First-principles data

DFT (r2SCAN) gives Ta2SnO6 (C2/c) (at 20 GPa) (remark: doubtful) an average electron effective mass of 3.33 m_0.